According to GGA-PBEsol, Ca2RuN2 [I4/mmm] has a volume per atom of 15.5 A^3/atom. According to r²SCAN, Ta3NbPt [Cm] has a volume per atom of 17.4 A^3/atom.